According to r²SCAN, Fe5AlSi4 (P212121) has a V/N of 11.2 Å³ per atom.